second transition state in the aqueous cleavage of the Si-O bond of Si(OSiH3)(OH)F-OSiH3 (a cluster model of SiO2) by HO2⁻ (keeping its O-O bond), 3 further explicit waters, etchant at 1 mol/L, associative path; at this point: Si-O breaks by B3LYP-D4/C-PCM => Si-O distance (bond to the leaving group) 2.479 Å, magnitude of the imaginary frequency 105 cm-1
the second transition state in the aqueous cleavage of the Si-O bond of Si(CH3)2-O in the ring Si(CH3)2O(SiH2O) (a cluster model of a low-k organosilicate) by F⁻, 3 further explicit waters, etchant at 1 mol/L, associative path; at this point: Si-O breaks by B3LYP-D4/C-PCM => Si-O distance (bond to the leaving group) 2.212 Å, magnitude of the imaginary frequency 149 cm-1
the intermediate in the aqueous cleavage of the Si-O bond of SiH(CH3)2-OSiH3 (a cluster model of a silylated oxide or low-k film) by HF, 3 further explicit waters, etchant at 1 mol/L, associative path; at this point: adduct by B3LYP-D4/C-PCM => Si-O distance (bond to the leaving group) 1.847 Å, Si-F distance (new bond) 1.906 Å, angle between the new bond and the bond to the leaving group 169 degrees
the third intermediate in the aqueous cleavage of the Si-O bond of Si-OH at a corner of the cage Si4O6, whose other corners bear H (a cluster model of SiO2) by acid hydrolysis with H3O⁺, 3 further explicit waters, etchant at 1 mol/L, associative path; at this point: adduct by B3LYP-D4/C-PCM => Si-O distance (bond to the leaving group) 1.934 Å
first transition state in the aqueous cleavage of the Si-O bond of Si(OH)3-OAs(OH)2 (a cluster model of arsenic-doped oxide) by OH⁻ with N(CH3)4⁺, 3 further explicit waters, etchant at 1 mol/L, its parts already together, associative path; at this point: Si-O forms and H transfer by B3LYP-D4/C-PCM => Si-O distance (bond to the leaving group) 1.676 Å, magnitude of the imaginary frequency 660 cm-1, Si-O distance (forming bond) 1.896 Å, angle between the forming bond and the bond to the leaving group 91 degrees
first transition state in the aqueous cleavage of the Si-O bond of Si(OH)2-O in the ring Si(OH)2O(SiH2O)2 (a cluster model of strained SiO2) by F⁻ with NH4⁺, 3 further explicit waters, etchant at 1 mol/L, its parts already together, associative path; at this point: Si-F forms by B3LYP-D4/C-PCM => Si-O distance (bond to the leaving group) 1.673 Å, magnitude of the imaginary frequency 154 cm-1, Si-F distance (forming bond) 2.235 Å, angle between the forming bond and the bond to the leaving group 177 degrees
intermediate in the aqueous cleavage of the Si-O bond of Si(OH)2-O in the ring Si(OH)2O(SiH2O)2 (a cluster model of strained SiO2) by water (helped by NH3), 3 further explicit waters, etchant at 1 mol/L, associative path; at this point: adduct by B3LYP-D4/C-PCM => Si-O distance (bond to the leaving group) 1.679 Å
first transition state for H2O2 with an intact O-O bond cleaving the Si-O linkage of SiF3-OSiH3, a SiO2 cluster model, in aqueous solution, 3 further explicit waters, etchant at 1 mol/L, associative path; at this point: Si-O forms by B3LYP-D4/C-PCM => Si-O distance (bond to the leaving group) 1.597 Å, magnitude of the imaginary frequency 140 cm-1, Si-O distance (forming bond) 2.256 Å, angle between the forming bond and the bond to the leaving group 84 degrees